DFT-HSE06 run on (10-1)-oriented AgHgPS4 surface in Pc, monoclinic, half a layer of S termination above 2 S, from the bulk band edges finished: E_vac − E_VBM = 6.37 eV
DFT-r2SCAN run on yttrium copper sulfide YCuS2 in P2_12_12_1, orthorhombic, (011) facet, Cu termination above S, from the bulk band edges finished: E_vac − E_VBM = 5.48 eV
DFT-HSE06 run on manganese tin vanadium fluoride MnSnVF6 in P-31c, trigonal, (10-10) facet, half a layer of Sn2F4 termination above MnV, from the bulk band edges finished: E_vac − E_VBM = 4.46 eV
r2SCAN+rVV10 run on C20H44Li2N4 in P-1, (001) surface, ending in H over H (out of CH2), CH (out of CH2), H (out of CH2), CH, CH (out of CH2) and 2 H, from the bulk band edges finished: E_vac − E_VBM = 3.88 eV
r2SCAN+rVV10 run on SiTe in Cmc21, (010) surface, ending in Te over Si, from the bulk band edges finished: E_vac − E_VBM = 4.68 eV
DFT-HSE06 run on BiSbS3 in Pnma, (103) surface, ending in S over S, S, BiSb (out of BiSbS) and BiSbS, from the bulk band edges finished: E_vac − E_VBM = 5.83 eV
DFT-r2SCAN run on (001)-oriented Ag2MgSiSe3S surface in Cm, monoclinic, half a layer of Ag termination above Se, from the bulk band edges finished: E_vac − E_VBM = 5.10 eV
DFT-HSE06 run on lead bismuth sulfide Pb3Bi2S6 in C2/m, monoclinic, (001) facet, S termination above Pb, from the bulk band edges finished: E_vac − E_VBM = 5.39 eV